Calculations on Sr₂InAuN₂ (P4mm, tetragonal) with rMS-RPBEl (remark: doubtful: it includes the strain energy of another functional's geometry) yield an E_mix (ref. SrInN and SrAuN, both P4/nmm) of -45.05 meV atom⁻¹.